First-principles data

According to r2SCAN+rVV10, the W_i defect in zinc-blende GaSb (space group F-43m, cubic) has a dNN(W–Ga) at q = +1 of 2.58 angstrom and a dNN(W–Ga) at q = 0 of 2.54 angstrom. According to HSE, the W_i defect in zinc-blende AsGa has a dNN(W–Ga) at q = +3 of 2.68 angstrom, a dNN(W–Ga) at q = +2 of 2.56 angstrom, a dNN(W–Ga) at q = +1 of 2.53 angstrom and a dNN(W–Ga) at q = 0 of 2.53 angstrom. According to DD-RSH-CAM, the W_i defect in CuAu-ordered Ga0.5Al0.5As (atomically ordered alloy) has a dNN(W–Ga) at q = +3 of 2.71 angstrom, a dNN(W–Ga) at q = +2 of 2.63 angstrom, a dNN(W–Ga) at q = +1 of 2.58 angstrom and a dNN(W–Ga) at q = 0 of 2.55 angstrom.